ZrSeS2 (space group P21/m) by HSE06+D3 -> total magnetic moment per atom 0.00 μB/atom
Ge3Te2S (space group P3m1, no. 156) by r2SCAN+rVV10 -> total magnetic moment per atom 0.00 μB/atom
K2Mg3SiP4 (space group C222) by r2SCAN+rVV10 -> total magnetic moment per atom 0.00 μB/atom
Ta-Be-Ga compound TaBeGa (space group Imma, no. 74) by DFT (r2SCAN) -> total magnetic moment per atom 0.00 μB/atom
WC-type zirconium monosulfide by r2SCAN+rVV10 -> total magnetic moment per atom 0.00 μB/atom
lithium hafnium tungsten oxide (Li2HfWO6) (space group Pc, no. 7) by DFT (r2SCAN) -> total magnetic moment per atom 0.00 μB/atom
SbS2 (space group C2/m, no. 12) by optB86b-vdW -> total magnetic moment per atom 0.00 μB/atom
Ga7Ti8SbF48 (space group P-1, no. 2) by r2SCAN+U (remark: the magnetic order is undecided) -> total magnetic moment per atom 0.12 μB/atom
silver bismuth fluoride (AgBiF4) (space group P4/mmm, no. 123) by r2SCAN+rVV10 -> total magnetic moment per atom 0.00 μB/atom
Eu2PBr2 (space group P-3m1, no. 164) by r2SCAN+rVV10 (remark: the magnetic order is undecided) -> total magnetic moment per atom 2.60 μB/atom
gold gallium oxide (AuGaO2) (space group P63/mmc, no. 194) by DFT (r2SCAN) -> total magnetic moment per atom 0.00 μB/atom
Mg-Tc compound Mg5Tc2 (space group P63/mmc, no. 194) by DFT (r2SCAN) -> total magnetic moment per atom 0.00 μB/atom